Calculated properties

- single-silanol-terminated (101) surface of α-cristobalite SiO2 with a hydroxyl density of 4.9 nm⁻², etch step (*CH2)2(*O)SiF + H(g) → (*CH2)2SiF• + *OH (H• breaking the Si-O back bond, from the O side; CH2 in place of two of the site's O neighbours), 1.63 nm² slab model: transition-state theory on HSE06-D3(BJ)//r2SCAN+rVV10 with a CCSD(T) cluster correction (remark: this method missed its lab check on barriers; a lower path may exist; semilocal DFT tends to lower or remove radicals' barriers) log10 of the reaction rate per free site in s⁻¹ from the gas phase at 1 Torr and 25 °C -31.2, log10 of the reaction rate per free site in s⁻¹ from the gas phase at 1 Torr and 250 °C -15.6, log10 of the reaction rate per free site in s⁻¹ from the gas phase at 1 Torr and 600 °C -7.2